{"compound": "cubic cesium tin tribromide", "space_group": "Pm-3m, no. 221", "system": "+1.6% biaxial strain in the (001) plane", "method": "r²SCAN", "computed E_gap [eV]": 0.62}
{"compound": "HZO (HfZrO4)", "space_group": "R-3m, no. 166", "system": "on the lattice of HfTiO4", "method": "GGA-PBEsol", "computed E_gap [eV]": 3.68}
{"compound": "Hg5 Pb1 S2 Se4", "space_group": "Cm, no. 8", "method": "DFT-LDA", "remark": "doubtful: it includes the strain energy of another functional's geometry", "formation energy per atom [eV atom⁻¹]": -0.22}
{"compound": "Sr2TiNbO6", "space_group": "P4/mmm", "method": "RPBE", "remark": "doubtful: it includes the strain energy of another functional's geometry", "formation energy per atom [eV atom⁻¹]": -2.83}